Computed values

We ran rMS-RPBEl on CuPt-ordered In₂AsSb (space group R3m) (at 6 GPa) and found that its mean density of states in a window of roughly ±0.2 eV centred on E_F is 0.023 states/eV per atom.

We ran vdW-DF3-opt1 on Cu3AsS2Se2 (space group Fmm2) and found that its mean density of states in a window of roughly ±0.2 eV centred on E_F is 0.233 states/eV per atom.

We ran GGA-PBEsol on Nb4GaC2 (space group R-3m) and found that its mean density of states in a window of roughly ±0.2 eV centred on E_F is 0.413 states/eV per atom.

We ran TM on Sr2WAgO6 (space group C2/m) (+2.4% uniaxial strain along [001]) and found that its mean density of states in a window of roughly ±0.2 eV centred on E_F is 0.307 states/eV per atom.

We ran SOGGA on cubic BaNbF₆ (space group Fm3̄m) (remark: doubtful: the average over energy may be far from the value at the Fermi level itself, and can even change the other way) and found that its mean density of states in a window of roughly ±0.2 eV centred on E_F is 1.754 states/eV per atom.

We ran MS-PBEl on tetragonal rutile vanadium dioxide (+3.6% shear strain between [110] and [001]) and found that its mean density of states in a window of roughly ±0.2 eV centred on E_F is 0.421 states/eV per atom, its spin polarisation of the electronic states near the Fermi level is 100 % and its highest spin moment of any atom is 1.128 μB.

When monoclinic Ti₃PtSi₄ (space group Pm) (+1.5% uniaxial strain along [001], other dimensions held) is calculated with r²SCAN, the mean density of states in a window of roughly ±0.2 eV centred on E_F is 0.552 states/eV per atom, the elastic strain energy is 1.331 meV/atom and the σ (uniaxial, tension positive) is 2.211 GPa.

We ran GGA-PBEsol on La2RhPt3Sn4 (space group P-4m2) (at 6 GPa) and found that its mean density of states in a window of roughly ±0.2 eV centred on E_F is 0.632 states/eV per atom.

We ran SCAN on rhombohedral CuAl (space group R3̄m) and found that its mean density of states in a window of roughly ±0.2 eV centred on E_F is 0.314 states/eV per atom and its average Fermi velocity is 9.323 10⁵ m/s.

We ran MS-B86bl on tetragonal Mn₄WIn₃ (space group P4/mmm) and found that its mean density of states in a window of roughly ±0.2 eV centred on E_F is 0.788 states/eV per atom, its spin polarisation of the electronic states near the Fermi level is -21.82 % and its highest spin moment of any atom is 3.370 μB.

When Ti2TaSn (space group P42/mmc) (-2% biaxial strain in the (001) plane) is calculated with GGA-PBEsol, the mean density of states in a window of roughly ±0.2 eV centred on E_F is 1.608 states/eV per atom, the elastic strain energy is 13.05 meV/atom and the average of the two in-plane principal stresses (tension taken as positive) is -6.115 GPa.

When tetragonal NbTi₃P₂ (space group I4mm) is calculated with GGA-PBEsol (remark: doubtful: the average over energy may be far from the value at the Fermi level itself, and can even change the other way), the mean density of states in a window of roughly ±0.2 eV centred on E_F is 0.645 states/eV per atom.

When rhombohedral PtNiF₂ (space group R3̄m) (+3.6% biaxial strain in the (0001) plane) is calculated with rev-vdW-DF2, the mean density of states in a window of roughly ±0.2 eV centred on E_F is 0.898 states/eV per atom, the average Fermi velocity is 2.227 10⁵ m/s, the spin polarisation of the electronic states near the Fermi level is -7.50 %, the highest spin moment of any atom is 1.613 μB, the elastic strain energy is 20.54 meV/atom and the average of the two in-plane principal stresses (tension taken as positive) is 6.171 GPa.

When rhombohedral Ir₂AgCu₃Al₂ (space group R3m) (-1% biaxial strain in the (0001) plane) is calculated with r²SCAN, the mean density of states in a window of roughly ±0.2 eV centred on E_F is 0.405 states/eV per atom, the elastic strain energy is 3.506 meV/atom and the average of the two in-plane principal stresses (tension taken as positive) is -4.014 GPa.

When monoclinic Cs₄PtO₄ (space group C2/m) (-1.5% biaxial strain in the (001) plane) is calculated with GGA-PBEsol, the mean density of states in a window of roughly ±0.2 eV centred on E_F is 1.188 states/eV per atom, the elastic strain energy is 2.414 meV/atom and the average of the two in-plane principal stresses (tension taken as positive) is -1.101 GPa.

We ran GGA-PBEsol on A15-type V₃Ge (+1% uniaxial strain along [110]) and found that its mean density of states in a window of roughly ±0.2 eV centred on E_F is 1.524 states/eV per atom, its elastic strain energy is 0.000 meV/atom and its σ (uniaxial, tension positive) is 1.095 GPa.

We ran r²SCAN on orthorhombic nickel monosilicide (space group Pmmn) (+1.12% shear strain between [001] and [010]) and found that its mean density of states in a window of roughly ±0.2 eV centred on E_F is 0.258 states/eV per atom, its average Fermi velocity is 6.158 10⁵ m/s, its elastic strain energy is 0.608 meV/atom and its σ_shear is 1.540 GPa.

We ran rev-vdW-DF2 on cubic Cs₂RbRhO₆ (space group Fm3̄m) and found that its mean density of states in a window of roughly ±0.2 eV centred on E_F is 1.461 states/eV per atom.

When Mn (space group Im-3m) (at 10 GPa) is calculated with WC, the mean density of states in a window of roughly ±0.2 eV centred on E_F is 1.927 states/eV per atom, the average Fermi velocity is 3.107 10⁵ m/s, the spin polarisation of the electronic states near the Fermi level is 30.16 %, the highest spin moment of any atom is 0.560 μB and the enthalpy difference with respect to the P63/mmc structure is 106.1 meV/atom. In experiments on Mn (α-Mn, I-43m) at ambient pressure, the ordered moment is 1.9 μB (for Mn, first of four inequivalent Mn sites).

When orthorhombic In₄SeS (space group Amm2) (+1% biaxial strain in the (001) plane) is calculated with GGA-PBEsol, the mean density of states in a window of roughly ±0.2 eV centred on E_F is 0.253 states/eV per atom, the elastic strain energy is 0.663 meV/atom and the average of the two in-plane principal stresses (tension taken as positive) is 0.503 GPa.

When tetragonal TiAgSi₂ (space group P4/nmm) (on the lattice of HfAgSi2) is calculated with LDA, the mean density of states in a window of roughly ±0.2 eV centred on E_F is 0.564 states/eV per atom.

We ran LDA+SOC on tetragonal La₂Ni₄CuSi₃ (space group P4̄m2) and found that its mean density of states in a window of roughly ±0.2 eV centred on E_F is 0.720 states/eV per atom.

When α-neptunium is calculated with HSE, the mean density of states in a window of roughly ±0.2 eV centred on E_F is 1.084 states/eV per atom.

We ran HSE on tetragonal BaSr₄Y₄ (space group I4/mmm) (on the lattice of BaSr4Ca4) and found that its mean density of states in a window of roughly ±0.2 eV centred on E_F is 1.853 states/eV per atom.